Crystal, Space group, Theory, Result
Pt3Hf2Mg2, R-3m, r2SCAN, average Bader volume of Mg 6.7 Å³; average Bader volume of Hf 13.8 Å³; average Bader volume of Pt 30.5 Å³
ZnPt3Pd3, P6_3/m, r2SCAN, V/N 14.9 Å³ per atom
Ca3UO6 (tricalcium uranate), P2_1/c, r2SCAN, shear modulus μ 52.8 GPa; elastic modulus (E) 137 GPa; Poisson ratio 0.30; calculated density 5.34 g/cc; bulk modulus of elasticity 111 GPa; Ranganathan–Ostoja-Starzewski anisotropy index 0.19
Al3RuSc4, P4/mmm, r2SCAN, compression modulus 95 GPa